{"compound": "F at the Σ3 (111)[1-10] symmetric tilt grain boundary in bcc Mo", "system": "interstitial, 5.82 solute atoms per nm²", "method": "r2SCAN", "shortest F–Mo interatomic distance [Å]": 2.26, "Q_Bader of solute F [e]": -0.81, "expansion normal to the boundary relative to the clean boundary [Å]": 0.31}